Computed values

formula; symmetry; system; method; remark; net spin on the atom (in its Voronoi cell) [electrons]
Si; -; vanadium at a substitutional site, charge 0, spin 1/2, about D2d symmetry, nucleus: Si with 3 Si at 2.35 Å and 1 V at 2.45 Å, 2.45 Å from the atom with the most spin, mean of 4 alike; r2SCAN on HSE06 geometries; "the ground state is unsure; sensitive to the k-mesh"; -0.050
4H-SiC; P63mc; Cl_C, 4H polytype, charge 0, spin 1/2, on the hexagonal site of C, about Cs symmetry, nucleus: C with 4 Si at 1.83 to 1.90 Å, 1.83 Å from the atom with the most spin; r2SCAN on HSE06 geometries; -; 0.032